Calculated properties

Formula & Space group & Case & Method & Conduction-band effective mass [m0] \\
\hline
ZnSiN2 & R3m & +0.75% biaxial strain in the (0001) plane & PBEsol+D3(BJ) & 0.21 \\
GaAl$_2$P$_3$ & I$\bar{4}$m2 & +1.6% strain along the [001] axis, no transverse cell relaxation & DFT (LDA) & 0.34 \\